{"formula": "cubic YAg (111) grown on hexagonal WB2 (0001)", "xc": "r2SCAN+rVV10", "work per unit area to separate the interface into two free surfaces [J/m²]": 3.02, "minimum distance across the interface d_min [Å]": 2.55, "Φ(YAg) − Φ(WB2) [eV]": -3.06}